DFT results

compound & space group & system & method & remark & result \\
\hline
InGaZnO$_{4}$ (indium gallium zinc oxide) & P2/m & platinum at the gallium position (Pt$_{Ga}$), Ga and Zn ordered in rows, charge +2, spin 1/2, about C1 symmetry, nucleus: In with 6 O at 2.13 to 2.25 Å, 3.68 Å from the atom with the most spin & HSE06 & the sign means little, as η is near 1 & ¹¹⁵In nuclear quadrupole coupling constant 158 MHz; η 0.97 \\
bixbyite diindium trioxide & - & oxygen interstitial (O$_{i}$), charge +1, spin 1/2, about C1 symmetry, nucleus: In with 6 O at 2.12 to 2.24 Å, 4.62 Å from the atom with the most spin & HSE06 & - & ¹¹⁵In nuclear quadrupole coupling constant 145 MHz; η 0.74; atomic spin population (Voronoi partitioning) 0.000 electrons \\